Computed values

clean (0001) facet of Ru, reaction RuO4 → RuO3* + O* at a full inhibitor layer of 1-hexyne (bound by BuCCH → C6H9* + ½ H2; 6.3 per nm²), lateral cell area: 1.57 nm²; r2SCAN+rVV10 (remark: not checked against measurements; a higher saddle may lie on the way; the top may be a constrained point on the way into the layer; the top of the way in, as none of the reaction's own was located); transition-state energy relative to the separated reactants 1.90 eV; change in transition-state energy on inhibition, inhibited minus uninhibited, most favourable site on each surface 7.16 eV